DFT results

CrRh₈ (I4/mmm)
functional: r2SCAN
density of states within about 0.4 eV of the Fermi energy: 1.038 states/eV per atom

Nb₅WC₂N₄ (P3m1), P substituting for N (P(N)) (site 4 of 4), 1 in 16
functional: PBEsol
density of states within about 0.4 eV of the Fermi energy: 0.303 states/eV per atom